C1 Mg1 Mo1 Ni2 (space group P4/mmm, no. 123) by PBEsol -> bulk modulus B 194 GPa